We ran r2SCAN+D4 on AcSe<sub>3</sub>Si in P2<sub>1</sub>/c, No. 14 and found that its net magnetic moment μ is 0.00 μ_B/atom.
When Lu<sub>6</sub>O<sub>12</sub>Te in R-3, No. 148 is calculated with r²SCAN, the net magnetic moment μ is 0.00 μ_B/atom.
We ran r2SCAN+U on Mg<sub>2</sub>MnO<sub>8</sub>P<sub>2</sub> in P2<sub>1</sub>/c, No. 14 and found that its net magnetic moment μ is 0.00 μ_B/atom.
We ran HSE06 on FPSrZn in P4/nmm, No. 129 and found that its net magnetic moment μ is 0.00 μ_B/atom.